First-principles data

formula & case & method & remark & result \\
\hline
bare β-Si3N4(0001) & C atom (in CH3; bonded to 3 H, and to Si of the surface) of reacted Pt(MeCp)Me3 (split into C9H15Pt (on N and Si) and H (on N)), coverage 0.67 per nm² & r2SCAN ΔSCF on r2SCAN+rVV10 geometries & not checked against measurements; the surface is metastable, as it has a lower form; other products may be lower & core-level C 1s binding-energy shift (relative to C bonded to 3 H and Pt in gaseous Pt(MeCp)Me3) 0.71 eV; initial-state part of the C 1s shift (relative to C bonded to 3 H and Pt in gaseous Pt(MeCp)Me3) 1.62 eV; final-state (screening) part of the C 1s shift (relative to C bonded to 3 H and Pt in gaseous Pt(MeCp)Me3) -0.91 eV \\
α-cristobalite SiO2(101) with 4.9 Q³ silanols/nm² & C atom (in C9H23HfN2O; bonded to 3 H and N; 3.0 Å above the adsorbate-free surface's top heavy atom) of the adsorbed product of the step O-Hf(NEtMe)3* + iPrOH → O-Hf(NEtMe)2(OiPr)* + HNEtMe (earlier: Hf(NEtMe)4 binds at O-H and loses NEtMe as HNEtMe), coverage 0.61 per nm² & PBEsol ΔSCF on r2SCAN+rVV10 geometries & not checked against measurements; the product may have lower forms & core-level C 1s binding-energy shift relative to C bonded to 3 H and N in gaseous Hf(NEtMe)4, a mean over 4 such atoms 0.21 eV \\
pristine Mo(110) & C atom (bonded to N and 3 C; one of 2 alike) of intact adsorbed W(NtBu)2(NMe2)2, coverage 0.65 per nm² & PBEsol ΔSCF on r2SCAN+rVV10 geometries & not checked against measurements; partly dissociated, with a bond stretched by over 18%; at best metastable, as a reacted form is lower & core-level C 1s binding-energy shift (relative to C bonded to N and 3 C in gaseous W(NtBu)2(NMe2)2, after adding the adsorbate-free surface's work function) -0.36 eV \\
bare, unpassivated (0001) surface of the α polymorph of Al2O3 & C atom (bonded to H and 2 C; one of 4 alike) of intact adsorbed benzotriazole, coverage 0.73 per nm² & HSE06 ΔSCF on r2SCAN+rVV10 geometries & not checked against measurements; less sure, as electrons probably drifted into a level that the hole pulls down & core-level C 1s binding-energy shift (relative to C bonded to H and 2 C in gaseous benzotriazole, a mean over 4 such atoms) -0.36 eV \\